DFT results

* C49-TiSi$_{2}$(131)/Si(111) interface with interstitial F, incorporated dose: 0.65x10^14 at/cm2: r²SCAN (remark: another sort of site lies lower; an idealized interface; this method failed its lab check) impurity energy at the interface relative to the Si interior -1.29 eV, dopant energy at the interface minus that in bulk C49-TiSi$_{2}$ -3.57 eV, electron Schottky barrier height shift, doped minus undoped -0.05 eV
* zinc substitution for gallium at the ZrB$_{2}$(0001)/GaN(0001) interface, incorporated dose: 0.71x10^14 at/cm2: r²SCAN (remark: the reference site may not be converged; an idealized interface; this method failed its lab check on Si and Ge) interface segregation energy with respect to a bulk-like site in GaN -0.41 eV
* N occupying the Si site at the SiO$_{2}$/Si(001) boundary, rough model, incorporated dose: 1.69x10^14 at/cm2: HSE06 (remark: another sort of site lies lower; the reference site may not be converged; a lone dopant may differ; an idealized interface; this method failed its lab check) impurity energy at the interface relative to the Si interior -1.82 eV
* Sc substituting for Ni at the NiSi$_{2}$(001)/Si(001) interface, incorporated dose: 1.69x10^14 at/cm2: r²SCAN (remark: another sort of site lies lower; a lone dopant may differ; an idealized interface; this method failed its lab check) interface segregation energy with respect to a bulk-like site in NiSi$_{2}$ -2.18 eV
* Pt(001)/GaAs(001) contact with an interfacial H interstitial, incorporated dose: 1.56x10^14 at/cm2: HSE06 (remark: an idealized interface; the same calculation in r2SCAN failed its lab check on Si and Ge) interface segregation energy with respect to a bulk-like site in GaAs -2.05 eV, impurity energy at the interface relative to the Pt interior -0.56 eV, partition energy ΔE (in Pt − in GaAs) -1.49 eV
* CoSi$_{2}$(001)/Si(001) interface (sevenfold) with interstitial H, incorporated dose: 1.69x10^14 at/cm2: r²SCAN (remark: the contact is strongly strained; an idealized interface; this method failed its lab check) impurity energy at the interface relative to the Si interior -1.91 eV, interface segregation energy with respect to a bulk-like site in CoSi$_{2}$ -0.99 eV, partitioning energy (bulk CoSi$_{2}$ minus bulk Si) -0.92 eV
* Te-for-Si substitution at the TiSi$_{2}$(111)/Si(001) interface, TiSi$_{2}$ in the C54 phase, incorporated dose: 1.12x10^14 at/cm2: r²SCAN (remark: an idealized interface; this method failed its lab check) impurity energy at the interface relative to the Si interior -1.95 eV, ΔE$_{seg}$ from C54-TiSi$_{2}$ -1.27 eV, impurity energy in bulk C54 TiSi$_{2}$ referenced to bulk Si -0.68 eV, electron Schottky barrier height shift, doped minus undoped -0.09 eV
* interstitial F at the In$_{0.5}$Al$_{0.5}$As/InP(001) interface, incorporated dose: 1.43x10^14 at/cm2: HSE06 interface segregation energy with respect to a bulk-like site in InP -0.72 eV, interface segregation energy with respect to a bulk-like site in In$_{0.5}$Al$_{0.5}$As 0.01 eV, impurity transfer energy from bulk InP to bulk In$_{0.5}$Al$_{0.5}$As -0.72 eV
* Cl interstitial at the interface between GaP and the Si(001) substrate, incorporated dose: 1.69x10^14 at/cm2: HSE06 impurity energy at the interface relative to the Si interior -0.05 eV
* NiSi$_{0.5}$Ge$_{0.5}$(010) contact on Si$_{0.5}$Ge$_{0.5}$(001) with Se at the Ge or Si site of the interface, incorporated dose: 1.62x10^14 at/cm2: r²SCAN (remark: a nearly equal site gives another shift; an idealized interface; this method failed its lab check) interface segregation energy with respect to a bulk-like site in Si$_{0.5}$Ge$_{0.5}$ -1.23 eV, interface segregation energy with respect to a bulk-like site in NiSi$_{0.5}$Ge$_{0.5}$ -0.59 eV, impurity transfer energy from bulk Si$_{0.5}$Ge$_{0.5}$ to bulk NiSi$_{0.5}$Ge$_{0.5}$ -0.64 eV, electron Schottky barrier height shift, doped minus undoped -0.02 eV
* interstitial H at the Pt(110)/β-Ga$_{2}$O$_{3}$(100) interface, incorporated dose: 0.94x10^14 at/cm2: r²SCAN (remark: the contact is strongly strained; an idealized interface; this method failed its lab check on Si and Ge) E$_{seg}$ from bulk β-Ga$_{2}$O$_{3}$ -1.10 eV, impurity energy at the interface relative to the Pt interior -0.96 eV
* H as an interstitial at the interface of NiSi2(111) on Si(111), type B, 1.95×10¹⁴ per cm²: r²SCAN (remark: another sort of site lies lower; an idealized interface; this method failed its lab check) impurity energy at the interface relative to the Si interior -1.26 eV, interface segregation energy with respect to a bulk-like site in NiSi$_{2}$ -1.39 eV, partitioning energy (bulk NiSi$_{2}$ minus bulk Si) 0.13 eV, electron Schottky barrier height shift, doped minus undoped -0.16 eV
* Pd in place of Ni at the interface of NiSi2(111) on Si(111), type B, 1.95×10¹⁴ per cm²: HSE06 (remark: another sort of site lies lower; an idealized interface; the same calculation in r2SCAN failed its lab check) interface segregation energy with respect to a bulk-like site in NiSi$_{2}$ -0.24 eV, electron Schottky barrier height shift, doped minus undoped -0.04 eV
* PtSi(110) contact on Si$_{0.5}$Ge$_{0.5}$(111) with Sn at the Ge or Si site of the interface, incorporated dose: 1.25x10^14 at/cm2: HSE06 (remark: an idealized interface; the same calculation in r2SCAN failed its lab check) interface segregation energy with respect to a bulk-like site in Si$_{0.5}$Ge$_{0.5}$ -0.39 eV, interface segregation energy with respect to a bulk-like site in PtSi -0.70 eV, impurity transfer energy from bulk Si$_{0.5}$Ge$_{0.5}$ to bulk PtSi 0.31 eV
* Be in place of In at the interface of TiN(001) on InP(001), 1.43×10¹⁴ per cm²: HSE06 (remark: the reference site may not be converged; an idealized interface; the same calculation in r2SCAN failed its lab check on Si and Ge) interface segregation energy with respect to a bulk-like site in InP -0.82 eV
* interstitial Na at the Ge/Si(111) interface, incorporated dose: 1.95x10^14 at/cm2: r²SCAN impurity energy at the interface relative to the Si interior -0.22 eV, impurity energy at the interface relative to the Ge interior -0.06 eV, partitioning energy (bulk Ge minus bulk Si) -0.16 eV